- defect chalcopyrite ZnGa2Te4 in I-4: HSE06@PBE theoretical electronic band gap 1.67 eV [observed: band gap 1.35 eV (defect chalcopyrite, 298 K, structure uncertain)]